First-principles data

When HfO2:Nb (5 nm, uncomplexed Nb) on SiO2 (3.8 nm) is calculated with HSE06, the E_binding is 0.000 eV.